Within HSE06, hydrogen interstitial close to the amorphous La2O3/amorphous SiO2 interface (4.2 Å from interface 1 in a-SiO2, bonded to 1 O for q = +1 and to 1 Si for q = -1) (remark: one site in one model; a metastable level; its depth differs with its charge; this method missed its lab check) is found to have a (0/-1) charge transition level above the a-La2O3 VBM of 1.99 eV, a separation between the amorphous La2O3 conduction-band edge and the 0/-1 trap level, E_C − E_t of 2.74 eV, a (0/-1) charge transition level above the a-SiO2 VBM of 4.00 eV and a separation between the amorphous SiO2 conduction-band edge and the 0/-1 trap level, E_C − E_t of 3.47 eV.